According to DFT (PBEsol), Nb$_2$SN in P6$_3$/mmc has a wavenumber of the lowest-lying optical phonon at the Brillouin zone centre (negative if imaginary) of 78.98 1/cm.
According to DFT (PBEsol), half-Heusler titanium nickel tin has a wavenumber of the lowest-lying optical phonon at the Brillouin zone centre (negative if imaginary) of 225.9 1/cm and a Δn (n$_e$ − n$_o$) of 0.000.
According to PET-OMat-S (machine-learned potential), SrBaAs in I4/mmm has a wavenumber of the lowest-lying optical phonon at the Brillouin zone centre (negative if imaginary) of 20.26 1/cm.
At the PET-OMat-S (machine-learned potential) level, PtCoFe$_2$ in I4/mmm shows a wavenumber of the lowest-lying optical phonon at the Brillouin zone centre (negative if imaginary) of 125.6 1/cm.
At the DFT (PBEsol) level, GaAl4N5 in I-4 (+2% uniaxial strain along [110]) shows a wavenumber of the lowest-lying optical phonon at the Brillouin zone centre (negative if imaginary) of 244.2 1/cm, a one-third of the trace of the high-frequency dielectric tensor of 4.865 and a mean long-wavelength refractive index of 2.206.
According to SevenNet-l3i5+D3(BJ) (machine-learned potential), an atomically thin sheet of Bi$_2$O$_2$ClBr has a wavenumber of the lowest-lying optical phonon at the Brillouin zone centre (negative if imaginary) of 64.57 1/cm.
According to PET-OMat-S (machine-learned potential), Al$_3$Co$_2$Ni in I4/mmm has a wavenumber of the lowest-lying optical phonon at the Brillouin zone centre (negative if imaginary) of 151.4 1/cm.
According to PET-OMat-S (machine-learned potential), GaSbO4 in Pnc2 has a wavenumber of the lowest-lying optical phonon at the Brillouin zone centre (negative if imaginary) of 149.1 1/cm.
At the BEEF-vdW level, BiPtS in P2$_1$3 shows a wavenumber of the lowest-lying optical phonon at the Brillouin zone centre (negative if imaginary) of 52.56 1/cm.
According to optPBE-vdW, LiSeAsO in Cm has a wavenumber of the lowest-lying optical phonon at the Brillouin zone centre (negative if imaginary) of -154.5 1/cm.
At the EAM (force field) level, NiW3 in Fm-3m shows a wavenumber of the lowest-lying optical phonon at the Brillouin zone centre (negative if imaginary) of 178.7 1/cm.
At the GFN1-xTB (tight binding) level, B4NP2As in Pmm2 (remark: doubtful: it relaxed to a cell whose proportions differ from the given one's by over 8%) shows a wavenumber of the lowest-lying optical phonon at the Brillouin zone centre (negative if imaginary) of -349.7 1/cm.